First-principles data

cubic yttrium oxide (#206), Vac_Y-H_i complex by HSE06 (remark: the host may rearrange around v_Y–H_i(+1)) → E(+1/-2) - E_VBM 1.53 eV, E_CBM - E(+1/-2) 4.13 eV
AgMg2AlSe4 (#121), Vac_Se by r²SCAN+rVV10 with HSE06 band edges → number of unpaired electrons (q = +2) 0.00, number of unpaired electrons (q = 0) 0.00, number of unpaired electrons (q = -1) 1
GaPSeS3 (#1), F_Se by HSE06 → E(+1/-1) - E_VBM 1.67 eV, E_CBM - E(+1/-1) 1.47 eV
Ti2Ni2GaSb (1 1 2) surface (#122), Ti-terminated, with Ti and 2 Ni beneath, from the bulk band edges by r2SCAN → electron affinity χ 3.17 eV